{"compound": "the reaction CH3CHCH* → CH3CCH* + H* on Al-terminated Al3Ti(110)", "method": "RPBE//rev-vdW-DF2", "transition-state energy relative to the adsorbed reactant [eV]": 0.90}
{"compound": "bare TiSi2(001) in the C54 phase", "system": "reaction Hf(NMe2)4 → C8H23HfN4* + H* (by C-H scission; Hf(NMe2)4 = tetrakis(dimethylamido)hafnium) at a full inhibitor layer of 3-hexyne (bound by hexyne → C6H9* + H*; 2.6 per nm²), lateral cell area: 1.57 nm²", "method": "optB88-vdW//r2SCAN+rVV10", "remark": "not checked against measurements; a product has no bond to the surface, and might desorb; the slab has a lower form", "ΔE_rxn (separated reactants → adsorbed products) [eV]": 0.49}
{"compound": "c-Si", "system": "pair made of a substitutional Au dopant and a substitutional Te dopant, spin magnetic moments of 1 and 0 μB in charge states 0 and -1, respectively", "method": "HSE06", "remark": "such values missed their lab check", "reorganization energy in charge state 0, from the optimized geometry of charge state -1 [eV]": 0.15, "Huang–Rhys factor in charge state 0, starting from the geometry of charge state -1": 9.9, "effective mode energy in charge state 0, one-dimensional 0/-1 configuration coordinate [meV]": 15, "reorganization energy in charge state -1, from the optimized geometry of charge state 0 [eV]": 0.14, "Huang–Rhys factor in charge state -1, starting from the geometry of charge state 0": 9.5, "effective mode energy in charge state -1, one-dimensional 0/-1 configuration coordinate [meV]": 15}
{"compound": "an adlayer of PhEt on Ru(10-15)", "system": "1.69 nm² cell, PhEt: ethylbenzene", "method": "optB88-vdW//rev-vdW-DF2", "remark": "not checked against measurements", "average E_ads at 0.6 adsorbates/nm², negative for exothermic adsorption [eV]": -2.59, "average E_ads at 1.2 adsorbates/nm², negative for exothermic adsorption [eV]": -2.46, "average E_ads at 1.8 adsorbates/nm², negative for exothermic adsorption [eV]": -2.44, "average E_ads at 2.4 adsorbates/nm², negative for exothermic adsorption [eV]": -2.36}
{"compound": "bare Si(100), with buckled dimers (p(2×2)) versus amorphous SiO2 with 4.1 OH per nm²", "system": "initial uptake of GeCl4 with no inhibitor, precursor at 10 Pa", "method": "transition-state theory on HSE06-D3(BJ)//r2SCAN+rVV10 (no better than guessing on published processes)", "remark": "r2SCAN+rVV10 missed its lab check on sticking probabilities; first steps on ideal surfaces, not a film's selectivity; one patch of a glass that a learned potential made; the reference surface relaxed to a lower form; the slab has a lower form; this approach missed its lab check on selectivity; uptake on SiO2 may be too high; uptake on bare Si may be too low", "Δlog₁₀(uptake rate) at 400 °C (bare Si minus SiO2)": 7.1, "Δlog₁₀(uptake rate) at 500 °C (bare Si minus SiO2)": 6.4, "Δlog₁₀(uptake rate) at 600 °C (bare Si minus SiO2)": 5.8}
{"compound": "amorphous InGaZnO4 of low density (4.75 g/cm³)", "system": "In atom (with a share of the trapped electrons; neighbours O at 2.15, 2.17, 2.19 and 2.58 Å; nearest metal Ga at 2.65 Å; 1.97 Å from the defect) at an O vacancy holding one H (charge -1; as H on metal; the missing O was bonded to 2 In and 1 Ga; nearest metals Ga at 1.9 Å, In at 2.0 Å, In at 2.2 Å, Zn at 3.3 Å and Zn at 3.4 Å)", "method": "r²SCAN", "remark": "a learned potential made the glass; the structure isn't a minimum in HSE06; metals trap two of the electrons, and in HSE06 such forms are almost never as stable as charge +1", "defect-induced increase in the s-electron population of the atom's sphere": 0.16}
{"compound": "gas-phase DEA reaction RuH2Cl2 + e⁻ → RuHCl2 + H⁻", "method": "ωB97M-V//ωB97X-D3(BJ)", "remark": "not checked against measurements", "thermochemical onset at 0 K [eV]": 1.61}
{"compound": "gaseous Sb(CF3)Cl2", "method": "PBE0-D3(BJ)", "dipole moment [D]": 2.51, "energy of the highest-lying occupied molecular orbital [eV]": -8.30, "theoretical HOMO–LUMO gap [eV]": 6.08, "zero-point vibrational energy [kJ mol⁻¹]": 42.1, "S°_298 [J/(mol K)]": 399, "harmonic wavenumber of the most intense infrared absorption [1/cm]": 1130}
{"compound": "CuAu-I GaAlAs2", "system": "Ba atom occupying a Ga lattice site, ordered phase of the alloy", "method": "DD-RSH-CAM", "remark": "a charge may not be stable; this method missed its lab check", "(0/+) CTL above the VBM [eV]": 0.29, "(0/+) CTL below the CBM [eV]": 1.74, "(-/0) CTL above the VBM [eV]": 0.77, "(-/0) CTL below the CBM [eV]": 1.26}
{"compound": "MoN", "space_group": "Pnma", "system": "Co migration by the vacancy mechanism, on Mo's site, paired with a vacancy of Mo, axes b < c < a", "method": "RPBE on r2SCAN geometries", "remark": "the same calculation in r2SCAN missed its lab check; the perfect host can distort, which makes this less sure", "Ea for diffusion at constant cv [eV]": 2.11}
{"compound": "interstitial H near the interface between nitrided SiO2 and the polar faces of 4H-SiC", "system": "4.9 Å into the 4H-SiC from interface 1, the Si face, (0001), of 4H-SiC against nitrided SiO2, bonded to 1 C + 1 Si at charge +1, bonded to 2 Si at charge -1", "method": "TASK", "remark": "one site in one model; a metastable level in HSE06; the same calculation in HSE06 missed its lab check", "trap energy ET − EV for the +1/0 transition, with EV of 4H-SiC [eV]": 2.58}
{"compound": "gas-phase dissociative ionization e⁻ + TiCp(NH2) → Ti(NH2)⁺ + Cp + 2 e⁻", "method": "r2SCAN-D4//ωB97X-D3(BJ)", "remark": "not checked against measurements", "thermochemical onset at 0 K [eV]": 10.64}